Q: What does HSE06 on r²SCAN geometries give for an O atom (bonded to 2 Ga and 1 Zn at 1.81 to 2.05 Å) in low-density a-InGaZnO4 (ρ = 5.24 g/cm³) (quenched, defect-free, sample ID 3) (remark: such values missed their lab check; a learned potential made the glass)?
A: The electric quadrupole coupling constant C_Q of the O-17 nucleus is 5.66 MHz.